DFT results

According to DFT (PBEsol), Cu5Ni (space group P4/mmm) (+0.5% uniaxial strain along [100]) has a c of 10.58 Å, a calculated density of 9.324 g/cc, a mean nearest-neighbor separation of 2.492 Å, a minimum first-shell distance around Ni of 2.472 Å, a first-shell Ni bond distance (max.) of 2.523 Å and a mean ε_trans of -0.176 %.